First-principles data

- Be1 Te2 Zn1 (P$\bar{4}$m2, #115): DFT-r2SCAN magnetic moment 0.00 μB/atom
- Ag1 Ga1 Ge1 S4 (P1, #1): DFT-r2SCAN magnetic moment 0.00 μB/atom
- Ge1 S7 Sb4 (P$\bar{3}$m1, #164): r²SCAN+rVV10 magnetic moment 0.00 μB/atom
- Hf3 Te2 (I4/mmm, #139): rev-vdW-DF2 magnetic moment 0.00 μB/atom
- Ba2ZnF6 (I4/mmm): DFT-r2SCAN magnetic moment 0.00 μB/atom
- ordered InSb$_{0.75}$P$_{0.25}$ (I$\bar{4}$2m, #121): r²SCAN+rVV10 magnetic moment 0.00 μB/atom
- PN5S3F2 (R3m): r²SCAN+rVV10 magnetic moment 0.00 μB/atom
- Al1 La3 O6 (Cmc2$_1$, #36): r²SCAN+rVV10 magnetic moment 0.00 μB/atom
- Se4 Ta3 (P6$_3$/m, #176): DFT-r2SCAN magnetic moment 0.00 μB/atom
- YZr3Al8 (P3m1): DFT-r2SCAN magnetic moment 0.00 μB/atom
- SiPN3 (P21): DFT-r2SCAN magnetic moment 0.00 μB/atom
- ilmenite-type AgSbO$_3$: r²SCANh magnetic moment 0.00 μB/atom
- Bi2Sn2S5 (P-3m1): rev-vdW-DF2 magnetic moment 0.00 μB/atom
- K3 Nd1 O6 Sb2 (P$\bar{3}$, #147): DFT-r2SCAN (remark: 4f moments left out) magnetic moment 0.00 μB/atom
- Au2 F8 Si1 (P$\bar{1}$, #2): r²SCAN+rVV10 magnetic moment 0.00 μB/atom
- NaCuO (I4/mmm): r²SCAN+U magnetic moment 0.00 μB/atom
- Ga4 Sn3 Sr11 (Fm$\bar{3}$m, #225): DFT-PBEsol magnetic moment 0.00 μB/atom
- cubic Laves phase YCo2 (Fd-3m): DFT-r2SCAN magnetic moment 0.67 μB/atom; vs measured: YCo2 (amorphous): saturation moment per atom 1.07 μB (per Co atom, extrapolated to 0 K)
- CoRu3 (Cmmm): DFT-r2SCAN (remark: the magnetic order is undecided) magnetic moment 0.00 μB/atom
- Nb4NiBi2 (I4/mcm): revTPSS magnetic moment 0.00 μB/atom
- Ba4 Nb2 O9 (P$\bar{6}$2m, #189): DFT-r2SCAN magnetic moment 0.00 μB/atom
- C4 Hf5 N1 (R$\bar{3}$m, #166): DFT-r2SCAN magnetic moment 0.00 μB/atom
- Be3 Ni2 Zr1 (P6/mmm, #191): r²SCAN+rVV10 (remark: the magnetic order is undecided) magnetic moment 0.05 μB/atom
- Ba2 La1 Pt1 (P4/nmm, #129): vdW-DF3-opt2 magnetic moment 0.00 μB/atom
- Pd2 Pr3 Rh7 (R$\bar{3}$m, #166): DFT-r2SCAN (remark: 4f moments left out) magnetic moment 0.00 μB/atom
- A15 Nb$_3$Ga (Pm$\bar{3}$n, #223): DFT-r2SCAN magnetic moment 0.00 μB/atom
- Sn1 Tb1 Zn1 (P6$_3$/mmc, #194): DFT-r2SCAN (remark: 4f moments left out) magnetic moment 0.00 μB/atom
- Ge1 N4 Sr4 (C2/c, #15): r²SCAN+rVV10 magnetic moment 0.00 μB/atom
- chalcopyrite BeSiAs$_2$: DFT-HSE06 magnetic moment 0.00 μB/atom
- S2 Se1 Tb2 (Immm, #71): DFT-r2SCAN (remark: 4f moments left out) magnetic moment 0.00 μB/atom
- Cu1 In1 Mg2 Se4 (I$\bar{4}$2m, #121): DFT-r2SCAN magnetic moment 0.00 μB/atom
- Cr2WO6 (Pbcn): r²SCAN+U+rVV10 magnetic moment 0.00 μB/atom